First-principles data

We ran transition-state theory on optB88-vdW//r2SCAN+rVV10 (no better than guessing on published processes) on the initial uptake of methoxo(methyl)bis(methylcyclopentadienyl)hafnium after the inhibitor butanal (100 Pa; a layer with a one-molecule gap in each cell wherever it stays) on bare W(110) surface versus an amorphous Si3N4 surface with 4.3 NH2 per nm² and 4.3 NH per nm² (at 10 Pa precursor) (remark: r2SCAN+rVV10 missed its lab check on sticking probabilities; first steps on ideal surfaces, not a film's selectivity; one patch of a glass that a learned potential made; the slab has a lower form; this approach missed its lab check on selectivity; uptake on W(110) may be too high) and found that its log10 of the uptake rate ratio of W(110) to Si3N4 at 150 °C is -0.3, its log10 of the uptake rate ratio of W(110) to Si3N4 at 250 °C is -0.1 and its log10 of the uptake rate ratio of W(110) to Si3N4 at 350 °C is 0.1.